atomic H adsorbed on fluorinated α-Al2O3(1-102), with 8.2 terminal F and 8.2 bridging F per nm² (coverage 0.82 per nm²) was studied in r²SCAN+rVV10 (remark: the surface is metastable, as it has a lower form), where its d_min(H_ads···F_surf), nonbonded equals 2.74 Å.